{"formula": "Li₅Mg₃Pd₅Ge₅", "sg": "R3m, No. 160", "case": "compare: mixture", "xc": "RPBE against the same mixture", "energy in RPBE above the mixture of its competing phases [meV per atom]": 34}
{"formula": "CuBe2BS4", "sg": "I-4", "case": "compare: mixture", "xc": "RPBE against the same mixture", "energy in RPBE above the mixture of its competing phases [meV per atom]": 39}
{"formula": "RbZrCl₅", "sg": "C2/m, No. 12", "case": "compare: mixture", "xc": "RPBE against the same mixture", "energy in RPBE above the mixture of its competing phases [meV per atom]": 48}
{"formula": "UB₆", "sg": "Pm3̄m, No. 221", "case": "compare: mixture", "xc": "RPBE against the same mixture", "energy in RPBE above the mixture of its competing phases [meV per atom]": 101}
{"formula": "shandite-type Ni₃In₂Se₂", "case": "compare: mixture", "xc": "RPBE against the same mixture", "energy in RPBE above the mixture of its competing phases [meV per atom]": 35}
{"formula": "ZnAl₂", "sg": "Pnma, No. 62", "case": "compare: mixture", "xc": "RPBE against the same mixture", "energy in RPBE above the mixture of its competing phases [meV per atom]": 31}
{"formula": "ScTiPt₂", "sg": "Fm3̄m, No. 225", "case": "compare: mixture", "xc": "RPBE against the same mixture", "energy in RPBE above the mixture of its competing phases [meV per atom]": 110}
{"formula": "LuAl₂Si₂", "sg": "P3̄m1, No. 164", "case": "compare: mixture", "xc": "RPBE against the same mixture", "energy in RPBE above the mixture of its competing phases [meV per atom]": 27}